Computed values

Q: What does GGA-PBEsol give for LiInF4 (space group Cmmm)?
A: The static permittivity is 8.1.